Computed values

underdense amorphous InGaZnO4 of density 5.53 g/cm³, In atom (neighbours O at 2.16, 2.19, 2.21, 2.21, 2.23 and 2.32 Å; nearest metal Zn at 3.04 Å), quenched structure 2, no defects / r2SCAN (remark: not checked against measurements; a learned potential made the glass) / initial-state ΔBE(In 1s) vs. the In mean in the defect-free film 0.20 eV
amorphous In-Ga-Zn oxide (In:Ga:Zn = 3:1:2), In atom (bonded to 5 O; 3.79 Å from the defect) at an O vacancy (charge 0; the missing O was bonded to 3 In; nearest metals In at 1.3 Å, In at 1.9 Å, In at 2.6 Å, In at 3.6 Å and Zn at 3.8 Å) / r2SCAN (remark: not checked against measurements; a learned potential made the glass; with the core hole its sign may differ) / initial-state ΔBE(In 1s) vs. the In mean in the defect-free film -0.06 eV / In 1s binding energy shift without final-state effects, relative to the same atom in the absence of the defect -0.05 eV
amorphous mixed oxide of indium, gallium and zinc in the atomic proportions 10:1:1, In atom (bonded to 6 O; to 5 O without the defect; 3.63 Å from the defect) at an O vacancy holding one H (charge -1; as H on metal; the missing O was bonded to 3 In; nearest metals In at 2.1 Å, In at 2.2 Å, In at 2.4 Å, Ga at 2.9 Å and In at 3.5 Å) / r2SCAN (remark: not checked against measurements; a learned potential made the glass; it may ionize in a larger cell; metals trap two of the electrons, and in HSE06 such forms are almost never as stable as charge +1; includes a lasting rearrangement of the glass; without the cell's charged background, about 0.2 eV higher per unit of positive charge; with the core hole its sign may differ) / initial-state ΔBE(In 1s) vs. the In mean in the defect-free film -0.34 eV / In 1s binding energy shift without final-state effects, relative to the same atom in the absence of the defect -0.20 eV
amorphous In-Ga-Zn oxide (In:Ga:Zn = 4:2:3), In atom (bonded to 5 O; to 6 O without the defect; 2.46 Å from the defect) at an O vacancy (charge +2; the missing O was bonded to 2 In and 2 Zn; nearest metals Zn at 2.3 Å, In at 2.5 Å, Zn at 2.6 Å, In at 3.1 Å and In at 3.3 Å) / r2SCAN (remark: not checked against measurements; a learned potential made the glass; without the cell's charged background, about 0.2 eV higher per unit of positive charge; with the core hole its sign may differ) / initial-state ΔBE(In 1s) vs. the In mean in the defect-free film 0.60 eV / In 1s binding energy shift without final-state effects, relative to the same atom in the absence of the defect 0.46 eV
amorphous In-Ga-O with In:Ga = 3:1, In atom (bonded to 6 O; 3.78 Å from the defect) at an O vacancy holding one H (charge -1; as H on metal; the missing O was bonded to 3 In and 1 Ga; nearest metals In at 2.0 Å, Ga at 2.1 Å, In at 2.5 Å, In at 3.3 Å and In at 3.6 Å) / r2SCAN (remark: not checked against measurements; a learned potential made the glass; it may ionize in a larger cell; metals trap two of the electrons, and in HSE06 such forms are almost never as stable as charge +1; includes a lasting rearrangement of the glass; without the cell's charged background, about 0.2 eV higher per unit of positive charge; with the core hole its sign may differ) / initial-state ΔBE(In 1s) vs. the In mean in the defect-free film -0.52 eV / In 1s binding energy shift without final-state effects, relative to the same atom in the absence of the defect -0.60 eV
amorphous mixed oxide of indium, gallium and zinc in the atomic proportions 5:1:3, In atom (bonded to 4 O and 1 H; to 6 O without the defect; 1.84 Å from the defect) at interstitial H (charge -1; as H on metal; nearest metals Zn at 1.7 Å, In at 1.8 Å, Zn at 2.6 Å, Zn at 3.1 Å and Ga at 3.2 Å) / r2SCAN (remark: not checked against measurements; a learned potential made the glass; usually not the lowest form at this charge; without the cell's charged background, about 0.2 eV higher per unit of positive charge; with the core hole its sign may differ) / initial-state ΔBE(In 1s) vs. the In mean in the defect-free film 0.28 eV / In 1s binding energy shift without final-state effects, relative to the same atom in the absence of the defect -0.16 eV